Crystal; Space group; System; Method; Remark; Surface energy σ [J m-2]
K2NiF4-type Ba2RuO4; -; (0 0 1) surface, 6.7 Å film; DFT-PBE; -; 0.39
monoclinic Al4P2AsSb; Cm; (0 1 0) surface, 8.1 Å film; PET-OMat-S (machine-learned potential); -; 0.64
cubic CsRbGeF6; F-43m; (1 1 0) surface, 9.5 Å film; DFT-PBE; -; 0.13
w-indium nitride; -; (10-10) surface, 12.3 Å film; DFT-PBEsol; -; 1.37
orthorhombic FeNiB2; Amm2; (0 1 0) surface, 7.3 Å film; CHGNet 0.3.0 (machine-learned potential); -; 1.56
rhombohedral potassium lutetium tetrafluoride; R-3m; (11-20) surface, 3.9 Å film; DFT-PBEsol; -; 0.26
monoclinic ordered NaCl0.6Br0.4; C2/m; (0 0 1) surface, 12.8 Å film; PET-MAD-S 1.6 (machine-learned potential); -; 0.25
AlBP2; P3m1; (11-20) surface, 3.5 Å film; DFT-PBEsol; -; 0.60
cubic ordered Ta0.5Nb0.5; Pm-3m; (1 1 0) surface, 13.9 Å film; RPBE; doubtful: it includes the strain energy of another functional's geometry; 2.06
monoclinic GeSi2N4; P21/m; (0 1 0) surface, 4.4 Å film; CHGNet 0.3.0 (machine-learned potential); -; 1.92
monoclinic Co3Cu2; C2/m; (0 0 1) surface, 3.9 Å film; MEAM (force field); -; 1.68
L10 NiPt; P4/mmm; (1 1 0) surface, 3.8 Å film; MEAM (force field); -; 2.16
GaAlN2; R3m; (11-20) surface, 4.7 Å film; DFT (LDA); doubtful: it includes the strain energy of another functional's geometry; 2.52
tetragonal MoGeSi; I4mm; (1 1 0) surface, 9.3 Å film; MACE-MPA-0 (machine-learned potential); -; 1.55
orthorhombic In2GaSb3; Imm2; (0 1 0) surface, 13.5 Å film; PET-OMAD-S (machine-learned potential); -; 0.44
orthorhombic ordered PdGe0.5Si0.5; Pmma; (1 0 0) surface, 4.9 Å film; DFT-PBE; -; 0.63
hexagonal close-packed rhenium; -; (11-20) surface, 4.1 Å film; EAM (force field); -; 2.96
fluorite cadmium fluoride; -; (1 1 1) surface, 9.3 Å film; PET-OMAD-S (machine-learned potential); -; 0.40
tetragonal Ba3In2O6; I4/mmm; (1 0 1) surface, 8.2 Å film; MACE-MPA-0+D3(BJ) (machine-learned potential); -; 0.87
hcp hafnium; P63/mmc; (10-10) surface, 10.9 Å film; rev-vdW-DF2; doubtful: it includes the strain energy of another functional's geometry; 2.12
beta-TaNO; P21/c; (0 1 0) surface, 5.0 Å film; BLYP; doubtful: it includes the strain energy of another functional's geometry; 2.78
orthorhombic TiGeO4; Cmmm; (0 1 0) surface, 12.9 Å film; LDA+U; doubtful: it includes the strain energy of another functional's geometry; 1.37
AlN; F-43m; (110) surface, 18.5 Å film; PBE+D3(BJ); doubtful: it includes the strain energy of another functional's geometry; 2.79
PdAl; P213; (001) surface, 7.4 Å film; DFT-PBE; -; 1.36
rhombohedral K4ZnPAs; R3m; (11-20) surface, 5.6 Å film; MACE-MPA-0 (machine-learned potential); -; 0.22
monoclinic ordered TiGe0.5Si1.5; P2/c; (0 0 1) surface, 8.6 Å film; PET-OMat-S (machine-learned potential); -; 1.58
trigonal In3P2Sb; P3m1; (11-20) surface, 8.7 Å film; PET-OMat-S+D3(BJ) (machine-learned potential); -; 0.60
rhombohedral ordered PbS0.5Se0.5; R-3m; (11-20) surface, 4.2 Å film; CHGNet 0.3.0 (machine-learned potential); -; 0.14
sphalerite (zinc sulfide); -; (1 1 0) surface, 11.6 Å film; PET-OMAD-S (machine-learned potential); -; 0.51
MnPtSb; F-43m; (110) surface, 6.6 Å film; DFT (LDA); -; 1.44
zircon-type BTaO4; -; (1 1 0) surface, 4.4 Å film; PET-OMAD-S (machine-learned potential); -; 1.69
orthorhombic HfTaSi; Ima2; (0 1 0) surface, 12.6 Å film; DFT-r2SCAN; doubtful: it includes the strain energy of another functional's geometry; 3.20